Computed values

bare m-ZrO2(-111) surface, surface Zr atom (bonded to 6 O, and to O of the adsorbate; 1.0 Å below the adsorbate-free surface's top heavy atom; one of 2 alike) beside intact adsorbed acetylacetone (enol), surface concentration Γ = 0.75 nm⁻²; r2SCAN ΔSCF on r2SCAN+rVV10 geometries (remark: its lab check passed, but had no case like this; its calibration, in a metal, may not carry over; at best metastable, as a reacted form is lower; less sure for a transition metal in a compound); Zr 3d5/2 XPS binding energy referred to the vacuum level of the surface before adsorption and calibrated to a single measured peak 186.78 eV